{"formula": "MgZnGeO4", "sg": "Imma", "case": "Cu substituting for Zn, 1 in 4", "xc": "PBEsol", "total spin magnetic moment of the cell [Bohr magnetons]": 0.999, "maximum spin magnetic moment on a single atom [Bohr magnetons]": 0.602}
{"formula": "Mg2GeSiN4", "sg": "Pc", "case": "O substituting for N (site 4 of 4), 1 in 16", "xc": "PBEsol", "total spin magnetic moment of the cell [Bohr magnetons]": 0.926, "maximum spin magnetic moment on a single atom [Bohr magnetons]": 0.257}
{"formula": "GaInN2", "sg": "P3m1", "case": "neutral N interstitial, 36-atom cell", "xc": "r²SCAN", "total spin magnetic moment of the cell [Bohr magnetons]": 1.074, "maximum spin magnetic moment on a single atom [Bohr magnetons]": 0.299}
{"formula": "YSc3In2N6", "sg": "No. 25", "case": "neutral Vac_{Sc} (site 1 of 3), 24-atom simulation cell", "xc": "PBE", "remark": "doubtful", "total spin magnetic moment of the cell [Bohr magnetons]": 0.435, "maximum spin magnetic moment on a single atom [Bohr magnetons]": 0.167}
{"formula": "zinc-blende aluminium arsenide", "case": "neutral Al_{As}, 32-atom simulation cell", "xc": "revPBE+D3(BJ)", "total spin magnetic moment of the cell [Bohr magnetons]": 1.998, "maximum spin magnetic moment on a single atom [Bohr magnetons]": 0.183}
{"formula": "BiSbSeTe2", "case": "Cd_{Bi} in a sheet, substituted fraction x = 1/4", "xc": "LDA", "remark": "doubtful", "total spin magnetic moment of the cell [Bohr magnetons]": 0.021, "maximum spin magnetic moment on a single atom [Bohr magnetons]": 0.002}
{"formula": "β-trigermanium tetranitride", "case": "Al_{Ge}, substituted fraction x = 1/12", "xc": "PBE", "remark": "doubtful: the moment doesn't fit the electron count, so bands are partly filled on this k-mesh", "total spin magnetic moment of the cell [Bohr magnetons]": 0.843, "maximum spin magnetic moment on a single atom [Bohr magnetons]": 0.162}
{"formula": "platinum ditelluride", "case": "P_{Te} in a sheet, dopant: P, 12.5%", "xc": "PW91", "remark": "doubtful", "total spin magnetic moment of the cell [Bohr magnetons]": 0.109, "maximum spin magnetic moment on a single atom [Bohr magnetons]": 0.015}
{"formula": "TiO2", "sg": "P6222", "case": "Er substituting for Ti, 1 in 9", "xc": "PBEsol", "total spin magnetic moment of the cell [Bohr magnetons]": 4, "maximum spin magnetic moment on a single atom [Bohr magnetons]": 3.066}
{"formula": "TlCuZrN2", "sg": "P-4m2", "case": "neutral Cu vacancy, 40-atom cell", "xc": "PBEsol", "remark": "doubtful", "total spin magnetic moment of the cell [Bohr magnetons]": 0.408, "maximum spin magnetic moment on a single atom [Bohr magnetons]": 0.019}
{"formula": "Al2O3", "sg": "R-3", "case": "Ge substituting for Al (site 2 of 3), 6.25% Ge", "xc": "PBEsol", "total spin magnetic moment of the cell [Bohr magnetons]": 0.998, "maximum spin magnetic moment on a single atom [Bohr magnetons]": 0.284}
{"formula": "rock-salt barium monosulfide", "sg": "No. 225", "case": "neutral Vac_{Ba}, 32-atom simulation cell", "xc": "r²SCAN", "total spin magnetic moment of the cell [Bohr magnetons]": 1.987, "maximum spin magnetic moment on a single atom [Bohr magnetons]": 0.174}